{"compound": "orthorhombic AcRhSi3(1 3 1) slab", "space_group": "Cmmm", "method": "DFT (r2SCAN)", "work function Φ [eV]": 3.47}
{"compound": "hexagonal Y2Mg3N4", "space_group": "P63/mmc", "method": "DFT (r2SCAN)", "volume per atom [Å3/atom]": 13.5}
{"compound": "monoclinic Zr11SnN16", "space_group": "Pm", "method": "DFT (r2SCAN)", "ΔEf [eV per atom]": -1.62}
{"compound": "AgInSnSeS3", "space_group": "Ima2", "system": "neutral Ag vacancy", "method": "DFT (r2SCAN)", "vacancy-induced Δμ_tot [μ_B]": 0.00}